DFT results

## Al4GeSb2Te (space group I-42m, #121)
r2SCAN+rVV10 results
r2SCAN-BTE phonon thermal conductivity at 300 K, maximised over all directions: 28.82 W/(m·K)

## SbO5As (space group P212121, #19)
hybrid DFT (HSE06) results
theoretical direct gap Eg^dir: 3.99 eV